First-principles data

Crystal, Symmetry, System, Functional, Remark, Result
S1 Se1 Ti1, I2_12_12_1, -, optB88-vdW, -, hole mass (harmonic mean over directions) 0.854 m_e
O3 Sr1 Ta1, I4/mcm, -, MS1, -, density of states within about 0.2 eV of the Fermi level 0.241 states/eV per atom
Cu1 Ge1 Lu3 S7, P6_3, -, HSE, -, lattice constant a 9.636 Å; lattice constant c 5.910 Å; density 6.188 g/cm³; mean distance to the nearest neighbour 2.334 Å; shortest distance from S to its first shell of neighbours 2.203 Å; longest distance from S to its first shell of neighbours 2.227 Å
Fe1 Ru1 Sc4, I422, at 4 GPa, HSE, -, density of states within about 0.2 eV of the Fermi level 0.494 states/eV per atom; shear modulus (Hill average) 27.49 GPa; Young's modulus (Hill average) 76.16 GPa; elastic constant C11 180.6 GPa; elastic constant C12 100.5 GPa; elastic constant C13 54.62 GPa
Cu2ZnGeS2Se2, P1, on the lattice of Cu2ZnSnS2Se2, r²SCAN, -, hole mass (harmonic mean over directions) 0.278 m_e
Lu1 O1 Si1, R-3m, -, HSE, doubtful, mean electron mass 0.83 m_e
FePd3Ag, Cmcm, -, HISS, doubtful: it relaxed to a cell whose proportions differ from the given one's by over 8%, density of states within about 0.2 eV of the Fermi level 0.222 states/eV per atom; spin polarisation near the Fermi level -4.62 %; largest spin moment on one atom 3.716 μB
K2NiF4-type Sr2SnO4, I4/mmm, at 3 GPa, HSE, -, mean electron mass 0.35 m_e
Mn4Pd8MgGaBi2, C2/m, -, HSE, -, net moment 1.18 μB/atom
CrFe6Ge6, P6/mmm, -, r²SCAN, -, volume 13.5 Å³/atom
Ca2MgAg4Al3, P-4m2, -, PBEsol+D3(BJ), doubtful: it includes the strain energy of another functional's geometry, energy of formation -0.21 eV/atom
Al5 Co4 W1, P4/mmm, -, r²SCAN, -, elastic constant C33 257.3 GPa; elastic constant C44 146.5 GPa; largest spin moment on one atom 0.620 μB; Poisson's ratio (Hill average) 0.254; longitudinal speed of sound in a polycrystal 6.708 km/s; transverse speed of sound in a polycrystal 3.852 km/s